Calculated properties

Zr3CoZn intermetallic (space group C2/m) by DFT-r2SCAN → density of states at the Fermi energy 1.05 per eV per atom
yttrium scandium telluride YSc3Te2 (space group C2/m) by r2SCAN+rVV10 → density of states at the Fermi energy 0.43 per eV per atom
strontium platinum copper phosphide Sr2Pt4CuP3 (space group P-4m2) by DFT-r2SCAN → density of states at the Fermi energy 0.40 per eV per atom
Sc4PdIn3 intermetallic (space group P4/mmm) by DFT-r2SCAN → density of states at the Fermi energy 0.62 per eV per atom
Cu5Al2 (space group Cccm) by DFT-r2SCAN → density of states at the Fermi energy 0.30 per eV per atom
Rh3Zn2 intermetallic (space group P4/mmm) by DFT-r2SCAN → density of states at the Fermi energy 0.63 per eV per atom
palladium silver phosphide Pd7AgP2 (space group I4/mmm) by DFT-r2SCAN → density of states at the Fermi energy 0.46 per eV per atom
LaPdPt4 (space group F-43m) by DFT-r2SCAN → density of states at the Fermi energy 0.39 per eV per atom
BaCu2Al3 intermetallic (space group Cmcm) by DFT-r2SCAN → density of states at the Fermi energy 0.21 per eV per atom
Pd2Ni2Zr2HfP4 (space group Pm) by DFT-r2SCAN → density of states at the Fermi energy 0.18 per eV per atom
MoPt9Cu2 intermetallic (space group P4/mmm) by DFT-r2SCAN → density of states at the Fermi energy 0.97 per eV per atom
Y12Ni5In intermetallic (space group Immm) by DFT-r2SCAN → density of states at the Fermi energy 0.95 per eV per atom